EAM (force field) gives Mo2WTa3 (P4/mmm, #123) an incompressibility of 225 GPa.
rVV10 gives TiZr2Te6 (C2/m, #12) an incompressibility of 31 GPa.
MACE-MPA-0 (machine-learned potential) predicts that K2Rb2OBr2 (I4/mmm, #139) has an incompressibility of 15 GPa.
PET-OMAD-S (machine-learned potential) gives AlPtPd2 (C2/m) an incompressibility of 191 GPa.
DFT-PBEsol predicts that RbK3ZnP2 (R3m) has an incompressibility of 18 GPa.
DFT-HSE06 predicts that Ni4YLa3O10 (Pm, #6) has an incompressibility of 143 GPa.
PET-OMAD-S (machine-learned potential) predicts that VZrN2 (P3m1, #156) has an incompressibility of 262 GPa.
DFT-PBEsol predicts that AuZn3Pt4 (Fmm2, #42) has an incompressibility of 198 GPa.